Computed values

PBEsol ΔSCF on r²SCAN+rVV10 geometries gives a surface Ru atom (bonded to H, 6 Al and 4 Ru, and to C and Al of the adsorbate; 0.2 Å above the adsorbate-free surface's top heavy atom) beside intact adsorbed AlEt3 on clean (110)-oriented RuAl surface (adsorption density 1.00 nm⁻²) (remark: its lab check passed, but had no case like this; its calibration, in a metal, may not carry over) a core-level Ru 3d5/2 binding energy (from the Fermi level, calibrated to one measured line) of 278.85 eV.
PBEsol ΔSCF on r²SCAN+rVV10 geometries predicts that a surface Ru atom (bonded to O and 9 Ru, and to C and Co of the adsorbate; 1.1 Å below the adsorbate-free surface's top heavy atom; one of 2 alike) beside intact adsorbed CoCp(CO)2 on O-precovered Ru(0001) (0.25 ML, hcp sites, 2×2) (adsorption density 0.99 nm⁻²) (remark: its lab check passed, but had no case like this) has a core-level Ru 3d5/2 binding energy (from the Fermi level, calibrated to one measured line) of 280.16 eV and a core-level Ru 3d5/2 binding-energy shift (relative to the substrate's own line) of 0.16 eV.